PBE0-D3(BJ)//ωB97X-D3(BJ) run on gas-phase SbO(OH)₂ fragmentation yielding SbO(OH) and OH (remark: not checked against measurements) finished: bond dissociation energy at 0 K = 1.92 eV
ωB97M-V//ωB97X-D3(BJ) run on gas-phase MoF₃(NH₂) fragmentation yielding MoF₃ and NH₂ (remark: not checked against measurements) finished: bond dissociation energy at 0 K = 2.87 eV
CCSD(T)//ωB97X-D3(BJ) run on unimolecular decomposition of RhI(CO)₃(g) to Rh(CO)₃(g) and I(g) (remark: not checked against measurements) finished: bond dissociation energy at 0 K = 2.76 eV
B2GP-PLYP-D3(BJ)//ωB97X-D3(BJ) run on dissociation of gaseous Ru(NH₂) into Ru and NH₂ (remark: not checked against measurements; an atom's spin-orbit lowering may be too small) finished: bond dissociation energy at 0 K = 2.64 eV
B2GP-PLYP-D3(BJ)//ωB97X-D3(BJ) run on the gas-phase dissociation RuH(CO)3 → RuH(CO)2 + CO (remark: not checked against measurements) finished: bond dissociation energy at 0 K = 1.70 eV
ωB97M-V//ωB97X-D3(BJ) run on gas-phase AlH(NH₂)₂ fragmentation yielding AlH(NH₂) and NH₂ (remark: not checked against measurements) finished: bond dissociation energy at 0 K = 4.69 eV
B2GP-PLYP-D3(BJ)//ωB97X-D3(BJ) run on the gas-phase dissociation HfHCl → HfCl + H (remark: not checked against measurements; spin-contaminated) finished: bond dissociation energy at 0 K = 2.78 eV
ωB97M-V//ωB97X-D3(BJ) run on the gas-phase dissociation CHF2 → CF2 + H (remark: not checked against measurements) finished: bond dissociation energy at 0 K = 2.62 eV
B2GP-PLYP-D3(BJ)//ωB97X-D3(BJ) run on gas-phase W(CO)₄(OH₂) fragmentation yielding W(CO)₃(OH₂) and CO (remark: not checked against measurements) finished: bond dissociation energy at 0 K = 1.95 eV
B2GP-PLYP-D3(BJ)//ωB97X-D3(BJ) run on gas-phase dissociation MgH(OiPr) → Mg(OiPr) + H (remark: not checked against measurements) finished: bond dissociation energy at 0 K = 2.84 eV
CCSD(T)//ωB97X-D3(BJ) run on the gas-phase dissociation InMe(NH3) → In(NH3) + CH3 (remark: not checked against measurements) finished: bond dissociation energy at 0 K = 2.27 eV
ωB97M-V//ωB97X-D3(BJ) run on gas-phase dissociation TaF4(NHtBu) → TaF4 + NHtBu (remark: not checked against measurements) finished: bond dissociation energy at 0 K = 4.03 eV
PBE0-D3(BJ)//ωB97X-D3(BJ) run on unimolecular decomposition of SO₂I₂(g) to SOI₂(g) and O(g) (remark: not checked against measurements) finished: bond dissociation energy at 0 K = 3.96 eV
ωB97M-V//ωB97X-D3(BJ) run on gas-phase TaCl(OH) fragmentation yielding TaCl and OH (remark: not checked against measurements; includes a large, rough spin-orbit shift; a ground state's spin is unsure) finished: bond dissociation energy at 0 K = 5.42 eV
PBE0-D3(BJ)//ωB97X-D3(BJ) run on gas-phase Co(CO)₂(NO)(OH₂) fragmentation yielding Co(CO)₂(NO) and H₂O (remark: not checked against measurements) finished: bond dissociation energy at 0 K = 0.52 eV
PBE0-D3(BJ)//ωB97X-D3(BJ) run on gas-phase dissociation GeMe3(dmae) → GeMe2(dmae) + CH3, dmae: 2-dimethylaminoethoxo (remark: not checked against measurements) finished: bond dissociation energy at 0 K = 3.21 eV